Ga4V2Zr [I4/mmm, #139]; HSE06 hybrid DFT; calculated band gap: 0.00 eV
Hf2Se3Te [Cm, #8], under an applied pressure of 8 GPa; rVV10; calculated band gap: 0.00 eV